We ran optPBE-vdW on V substituting for Ti (site 3 of 3) in ZrTi3C2Se2 (P3m1) (16.7% V) and found that its calculated energy gap between occupied and unoccupied states is 0.000 eV. When Ag substituting for Nb (5-fold site) in gamma-Nb4N3 (I4/mmm) (1 in 20) is calculated with GAM, the substitution energy E_sub is 3.00 eV. When the (001) surface of YCu₄P₂ (P4₂/mnm, tetragonal) (3.7 Å thick) is calculated with r2SCAN+SOC (remark: doubtful: it includes the strain energy of another functional's geometry), the surface formation energy is 1.32 J m⁻². We ran MACE-MPA-0 (machine-learned potential) on germanium replacing tin in Sr₂Pt₄Ga₃Sn (P4̄m2, tetragonal) (1 out of 4) and found that its substitution energy E_sub is -0.12 eV. We ran DFT-r2SCAN on a neutral Ag vacancy (6-fold site) in LaAg5 (F-43m) (24-atom cell) and found that its mean outward displacement of first-shell atoms from the defect site is -0.071 Å and its maximum host-atom displacement Δr_max is 0.102 Å. We ran DFT-HSE06 on the (101) surface of U₂SbN₂ (I4/mmm, tetragonal) (7.3 Å thick) and found that its magnetic moment per atom is 0.60 μ_B/atom. When a neutral magnesium antisite on the indium site (next to 4 In and 8 Mg) in Mg₄In₃Ga₂ (C2/m, monoclinic) (36 atoms per supercell, pure elements as reference) is calculated with DFT-PBEsol, the formation energy is 0.15 eV. When a neutral missing selenium atom in a sheet of PdSeO₃ (periodic cell with 40 atoms) is calculated with r2SCAN+rVV10, the total magnetic moment per cell is 2 μB and the largest atomic spin magnetic moment is 0.490 μB. When the (112̄0) surface of Mg₆Pd₂Zn (P3̄m1, trigonal) (9.2 Å thick) is calculated with DFT-HSE06 (remark: doubtful: it includes the strain energy of another functional's geometry), the surface formation energy is 0.86 J m⁻². When the (10-10) surface of ScPtSn (P63mc) (7.8 Å film) is calculated with HSE12, the calculated E_gap is 0.00 eV. When a neutral argon interstitial defect in monoclinic Ba₂CuSi₂O₇ (periodic cell with 24 atoms) is calculated with DFT-r2SCAN, the maximum host-atom displacement Δr_max is 0.899 Å. We ran HISS on Sc₄BiSe₃ (Pmmm, orthorhombic) and found that its density of electronic states g(E) within roughly 0.4 eV on either side of the Fermi level is 0.449 states/eV per atom. When Ti₂MnTe₆ (C2/m, monoclinic) is calculated with HISS, the largest atomic spin magnetic moment is 4.215 μB. We ran SevenNet-0 (machine-learned potential) on a neutral Ga-on-In antisite in InGa2AlP4 (I-4) (40-atom cell, from the pure elements) and found that its formation energy is -0.40 eV. When the (110) surface of ScHf₄Zn₅ (P4/mmm, tetragonal) (9.2 Å thick) is calculated with DFT-HSE06, the density of electronic states g(E) within roughly 0.2 eV on either side of the Fermi level is 0.565 states/eV per atom. When a (100) film of Zr2Ge (about 10 Å thick) is calculated with DFT-r2SCAN, the density of electronic states g(E) within roughly 0.2 eV on either side of the Fermi level is 1.027 states/eV per atom. We ran DFT-PBEsol on FeCo4PtNi6 (Immm) and found that its density of electronic states g(E) within roughly 0.4 eV on either side of the Fermi level is 1.139 states/eV per atom, its DOS spin polarization near E_F is -63.93 %, its largest atomic spin magnetic moment is 2.734 μB and its energy of mixing ΔE_mix (reference states: FePt₅Ni₆ and FeCo₅Ni₆, both in space group Immm) is 6.037 meV atom⁻¹. When the (001) surface of Ru₅PdGa₆ (Immm, orthorhombic) (6.4 Å thick) is calculated with DFT-r2SCAN, the mean NN distance is 2.564 Å, the slab thickness d between the centres of the outermost atoms is 4.465 Å and the min. internuclear distance is 2.525 Å. When Nb2V3Mo2 (R-3m) is calculated with SevenNet-0 (machine-learned potential), the elastic modulus C44 is 34.87 GPa, the ν_VRH is 0.423, the longitudinal wave velocity of the polycrystalline aggregate is 5.451 km s⁻¹, the polycrystalline transverse sound velocity is 1.989 km s⁻¹ and the Θ_D (elastic) is 269.0 K. When the (010) surface of AgCuGeSe3 (Cc) (18.1 Å film) is calculated with r2SCAN+D3(BJ), the ionization energy is 5.16 eV. When the (100) surface of Ta₃NbV (C2/m, monoclinic) (13.2 Å thick) is calculated with DFT-r2SCAN, the density of electronic states g(E) within roughly 0.2 eV on either side of the Fermi level is 1.446 states/eV per atom. When the (101̄0) surface of CrPdAs (P6̄2m, hexagonal) (16.8 Å thick) is calculated with DFT-PBEsol, the mean NN distance is 2.455 Å, the slab thickness d between the centres of the outermost atoms is 15.03 Å and the min. internuclear distance is 2.377 Å. When Bi substituting for Sn (site 2 of 4) in Sn4SiGe5 (Cm) (1 in 12) is calculated with DFT-r2SCAN, the density of electronic states g(E) within roughly 0.4 eV on either side of the Fermi level is 0.160 states/eV per atom. When Rh3S8 (R-3) is calculated with DFT-PBEsol, the density of electronic states g(E) within roughly 0.4 eV on either side of the Fermi level is 0.363 states/eV per atom.